Calculated properties

TeS2 (#166) was studied in DD-r²SCANH with spin-orbit coupling, where its energy by which the lowest direct gap exceeds the band gap with the DD-r2SCANH functional equals 0.13 eV.
Mg2Zn3(Br3)2(OH)8 (P-1) was studied in r²SCAN+rVV10 with independent particles and HSE06's gap, at 589 nm, where its birefringence Δn at 589 nm for a photon energy below the direct gap equals 2.352 and its real part of the refractive index at 589 nm (provided the direct gap exceeds the photon energy) equals 2.71.